Simulation summary

compound & space group & system & method & result \\
\hline
Sn2MoZrS8 & C2/m & - & r²SCAN & density of states within about 0.4 eV of the Fermi level 0.430 states/eV per atom \\
Al2Ru6Ni3Ir & P3m1 & - & GGA-PBEsol & density of states within about 0.4 eV of the Fermi level 1.250 states/eV per atom \\
RuAl2 & P4/mmm & - & rSCAN & density of states within about 0.4 eV of the Fermi level 0.369 states/eV per atom \\
PdNiPt2Se8 & P-1 & constrained to the Pt2NiPdS8 lattice & r2SCAN+rVV10 & density of states within about 0.4 eV of the Fermi level 0.365 states/eV per atom \\
SnIr & Pm-3m & - & MS-B86bl & density of states within about 0.4 eV of the Fermi level 0.869 states/eV per atom \\
Ba2CuAuAs2 & C2/m & +1.5% shear strain between [010] and [100] & r²SCAN & density of states within about 0.4 eV of the Fermi level 0.139 states/eV per atom \\
V2HfN3 & P2_1/m & - & r²SCAN & density of states within about 0.4 eV of the Fermi level 0.361 states/eV per atom \\
Ir3Ru2NiBa3As6 & F222 & (100) biaxial strain, ε∥ = +2.4%, ε⊥ = 0 & GGA-PBEsol & density of states within about 0.4 eV of the Fermi level 0.605 states/eV per atom; energy relative to the unstrained cell 13.92 meV/atom; mean in-plane stress, positive in tension 4.180 GPa \\
Zr3InN2 & P63/mmc & at 16 GPa & LDA (VWN) & density of states within about 0.4 eV of the Fermi level 0.476 states/eV per atom \\
TaW3S6Te2 & Imm2 & - & HSE06+D3(BJ) & density of states within about 0.4 eV of the Fermi level 0.207 states/eV per atom \\
Sn4Hg2Se5Te & P3m1 & - & OFR2 & density of states within about 0.4 eV of the Fermi level 0.362 states/eV per atom \\
Ge4Si5C3 & P3m1 & -0.8% isotropic strain within the (0001) plane & DFT-LDA & density of states within about 0.4 eV of the Fermi level 0.144 states/eV per atom \\
ordered Sn0.5Ge0.5 & Pmma & - & HSE & density of states within about 0.4 eV of the Fermi level 0.054 states/eV per atom \\
NbSeS & Pm & - & r2SCAN+D3(BJ) & density of states within about 0.4 eV of the Fermi level 0.566 states/eV per atom \\
skutterudite Os4LaAs12 & - & -1.6% [111] uniaxial strain & r²SCAN & density of states within about 0.4 eV of the Fermi level 0.565 states/eV per atom; energy relative to the unstrained cell 3.094 meV/atom; uniaxial stress, positive in tension -3.391 GPa \\
WYO4 & I4_1/a & at 6 GPa & rMS-RPBEl & density of states within about 0.4 eV of the Fermi level 0.574 states/eV per atom \\
In2TlHg3Y3Mg3 & Imm2 & +2.25% [010]/[001] shear strain & r²SCAN & density of states within about 0.4 eV of the Fermi level 0.308 states/eV per atom; energy relative to the unstrained cell 0.785 meV/atom; shear stress 0.502 GPa \\
MoWSi4 & P4/nmm & +1% biaxial strain in the (001) plane & TM & density of states within about 0.4 eV of the Fermi level 0.107 states/eV per atom; energy relative to the unstrained cell 4.231 meV/atom; mean in-plane stress, positive in tension 5.138 GPa \\
Bi2Ir2O7 & Fd-3m & +1.5% biaxial strain in the (111) plane & r²SCAN & density of states within about 0.4 eV of the Fermi level 0.342 states/eV per atom; energy relative to the unstrained cell 5.541 meV/atom; mean in-plane stress, positive in tension 4.924 GPa \\
Ta4Sn4TeSe3 & I4mm & -2% isotropic strain within the (001) plane & rVV10 & density of states within about 0.4 eV of the Fermi level 0.478 states/eV per atom; mean in-plane stress, positive in tension -3.055 GPa \\
La2NiAlO6 & R-3 & no spin & r²SCAN & density of states within about 0.4 eV of the Fermi level 0.353 states/eV per atom; energy relative to the ferromagnetic start 376.7 meV per Ni atom \\
Al16RhCuRu6 & C2/m & +2% isotropic strain within the (001) plane & r²SCAN & density of states within about 0.4 eV of the Fermi level 0.240 states/eV per atom; energy relative to the unstrained cell 8.972 meV/atom; mean in-plane stress, positive in tension 5.138 GPa \\
Fe7Co5PdNi & P4mm & - & r²SCAN & density of states within about 0.4 eV of the Fermi level 0.583 states/eV per atom; spin polarisation near the Fermi level -57.70 %; largest spin moment on one atom 3.112 μB \\
Sn3As2Se6 & P-31m & constrained to the Sn3Sb2Se6 lattice & r²SCAN & density of states within about 0.4 eV of the Fermi level 0.152 states/eV per atom \\